Free holes in Ag₃(NO₃)₂(N₃) (Cmc2₁, #36) was studied in HSE06 + SOC, where its thermopower S with 1e+18 carriers/cm³ at room temperature equals 656 uV/K, its thermopower S with 1e+19 carriers/cm³ at room temperature equals 458 uV/K, its thermopower S with 1e+20 carriers/cm³ at room temperature equals 270 uV/K and its thermopower S with 1e+21 carriers/cm³ at room temperature equals 111 uV/K.

Free holes in BiSbTe₃ (R3m, #160) was studied in r2SCAN + SOC (remark: The undoped crystal's own electrons and holes change the coefficient by 10 μV/K or more up to 10¹⁹ per cm³ at 300 K, up to 10²⁰ at 600 K and up to 10²⁰ at 900 K, and the second set's often at heavier doping and lower temperature too. Those values hang on the gap, and on giving electrons and holes the same relaxation time. r2SCAN usually makes a gap too narrow. HSE06 gives these bands a gap of 0.07 eV), where its thermopower S with 1e+18 carriers/cm³ at room temperature equals 57 uV/K, its thermopower S with 1e+19 carriers/cm³ at room temperature equals 174 uV/K, its thermopower S with 1e+20 carriers/cm³ at room temperature equals 113 uV/K and its thermopower S with 1e+21 carriers/cm³ at room temperature equals 33 uV/K.

Free holes in SiAsS (P1̄, #2) was studied in r2SCAN + SOC, where its thermopower S with 1e+18 carriers/cm³ at room temperature equals 550 uV/K, its thermopower S with 1e+19 carriers/cm³ at room temperature equals 353 uV/K, its thermopower S with 1e+20 carriers/cm³ at room temperature equals 166 uV/K and its thermopower S with 1e+21 carriers/cm³ at room temperature equals 42 uV/K.

Within HSE06 + SOC, holes in Ge2Sb2Te5 (Cm) is found to have a thermopower S with 1e+18 carriers/cm³ at room temperature of -23 uV/K, a thermopower S with 1e+19 carriers/cm³ at room temperature of -10 uV/K, a thermopower S with 1e+20 carriers/cm³ at room temperature of 65 uV/K and a thermopower S with 1e+21 carriers/cm³ at room temperature of 43 uV/K.

Free holes in Ag₂GaAlO₄ (I4̄, #82) was studied in HSE06 + SOC, where its thermopower S with 1e+18 carriers/cm³ at room temperature equals 770 uV/K, its thermopower S with 1e+19 carriers/cm³ at room temperature equals 572 uV/K, its thermopower S with 1e+20 carriers/cm³ at room temperature equals 374 uV/K and its thermopower S with 1e+21 carriers/cm³ at room temperature equals 179 uV/K.

Free holes in As₂Se₂S (R3m, #160) was studied in r2SCAN + SOC (remark: The undoped crystal's own electrons and holes change the coefficient by 10 μV/K or more up to 10¹⁸ per cm³ at 600 K and up to 10¹⁹ at 900 K, and the second set's often at heavier doping and lower temperature too. Those values hang on the gap, and on giving electrons and holes the same relaxation time. r2SCAN usually makes a gap too narrow. HSE06 gives these bands a gap of 0.97 eV), where its thermopower S with 1e+18 carriers/cm³ at room temperature equals 586 uV/K, its thermopower S with 1e+19 carriers/cm³ at room temperature equals 390 uV/K, its thermopower S with 1e+20 carriers/cm³ at room temperature equals 209 uV/K and its thermopower S with 1e+21 carriers/cm³ at room temperature equals 72 uV/K.

Within r2SCAN + SOC, electrons in the conduction band of K₂UO₄ (potassium uranate) (I4/mmm, #139) (remark: The undoped crystal's own electrons and holes change the coefficient by 10 μV/K or more up to 10¹⁸ per cm³ at 900 K, and the second set's often at heavier doping and lower temperature too. Those values hang on the gap, and on giving electrons and holes the same relaxation time. r2SCAN usually makes a gap too narrow. HSE06 gives these bands a gap of 3.20 eV; The electrons are so heavy that they may hop rather than move in bands, which the calculation assumes) is found to have a thermopower S with 1e+18 carriers/cm³ at room temperature of -718 uV/K, a thermopower S with 1e+19 carriers/cm³ at room temperature of -519 uV/K, a thermopower S with 1e+20 carriers/cm³ at room temperature of -322 uV/K and a thermopower S with 1e+21 carriers/cm³ at room temperature of -134 uV/K.

Within HSE06 + SOC, electrons in the conduction band of AgAuF₄ (silver tetrafluoroaurate) (I4/mcm, #140) is found to have a thermopower S with 1e+18 carriers/cm³ at room temperature of -632 uV/K, a thermopower S with 1e+19 carriers/cm³ at room temperature of -435 uV/K, a thermopower S with 1e+20 carriers/cm³ at room temperature of -249 uV/K and a thermopower S with 1e+21 carriers/cm³ at room temperature of -110 uV/K.

Within r2SCAN + SOC, free holes in Bi₄SeS₅ (C2/m, #12) (remark: The undoped crystal's own electrons and holes change the coefficient by 10 μV/K or more up to 10¹⁸ per cm³ at 300 K, up to 10²⁰ at 600 K and up to 10²⁰ at 900 K, and the second set's often at heavier doping and lower temperature too. Those values, of which some even have their sign reversed, hang on the gap, and on giving electrons and holes the same relaxation time. r2SCAN usually makes a gap too narrow. HSE06 gives these bands a gap of 0.44 eV) is found to have a thermopower S with 1e+18 carriers/cm³ at room temperature of 290 uV/K, a thermopower S with 1e+19 carriers/cm³ at room temperature of 379 uV/K, a thermopower S with 1e+20 carriers/cm³ at room temperature of 207 uV/K and a thermopower S with 1e+21 carriers/cm³ at room temperature of 99 uV/K.

Within r2SCAN + SOC, electrons in Ta3O7F (Cmmm) is found to have a thermopower S with 1e+18 carriers/cm³ at room temperature of -536 uV/K, a thermopower S with 1e+19 carriers/cm³ at room temperature of -340 uV/K, a thermopower S with 1e+20 carriers/cm³ at room temperature of -161 uV/K and a thermopower S with 1e+21 carriers/cm³ at room temperature of -38 uV/K.

Within HSE06, free holes in Ba₂DyNbO₆ (barium dysprosium niobate) (Fm3̄m, #225) is found to have a thermopower S with 1e+18 carriers/cm³ at room temperature of 745 uV/K, a thermopower S with 1e+19 carriers/cm³ at room temperature of 546 uV/K, a thermopower S with 1e+20 carriers/cm³ at room temperature of 350 uV/K and a thermopower S with 1e+21 carriers/cm³ at room temperature of 163 uV/K.

Within HSE06 + SOC, free holes in AgAlGeTe₄ (I4̄, #82) is found to have a thermopower S with 1e+18 carriers/cm³ at room temperature of 338 uV/K, a thermopower S with 1e+19 carriers/cm³ at room temperature of 172 uV/K, a thermopower S with 1e+20 carriers/cm³ at room temperature of 89 uV/K and a thermopower S with 1e+21 carriers/cm³ at room temperature of 46 uV/K.

Electrons in ilmenite AgSbO3 (R-3) was studied in r2SCAN + SOC (remark: The undoped crystal's own electrons and holes change the coefficient by 10 μV/K or more up to 10¹⁸ per cm³ at 600 K and up to 10¹⁹ at 900 K, and the second set's often at heavier doping and lower temperature too. Those values hang on the gap, and on giving electrons and holes the same relaxation time. r2SCAN usually makes a gap too narrow. HSE06 gives these bands a gap of 1.79 eV), where its thermopower S with 1e+18 carriers/cm³ at room temperature equals -320 uV/K, its thermopower S with 1e+19 carriers/cm³ at room temperature equals -141 uV/K and its thermopower S with 1e+20 carriers/cm³ at room temperature equals -38 uV/K.

Electrons in Y2CrN4 (P21/m) was studied in r2SCAN + SOC, where its thermopower S with 1e+18 carriers/cm³ at room temperature equals -590 uV/K, its thermopower S with 1e+19 carriers/cm³ at room temperature equals -392 uV/K, its thermopower S with 1e+20 carriers/cm³ at room temperature equals -199 uV/K and its thermopower S with 1e+21 carriers/cm³ at room temperature equals -52 uV/K.

Electrons in the conduction band of Hf₂(CN₂)N₂ (P3̄m1, #164) was studied in r2SCAN + SOC, where its thermopower S with 1e+18 carriers/cm³ at room temperature equals -572 uV/K, its thermopower S with 1e+19 carriers/cm³ at room temperature equals -375 uV/K, its thermopower S with 1e+20 carriers/cm³ at room temperature equals -189 uV/K and its thermopower S with 1e+21 carriers/cm³ at room temperature equals -46 uV/K.

Within HSE06 + SOC, electrons in the conduction band of frankdicksonite (barium fluoride) is found to have a thermopower S with 1e+18 carriers/cm³ at room temperature of -403 uV/K, a thermopower S with 1e+19 carriers/cm³ at room temperature of -212 uV/K and a thermopower S with 1e+20 carriers/cm³ at room temperature of -68 uV/K.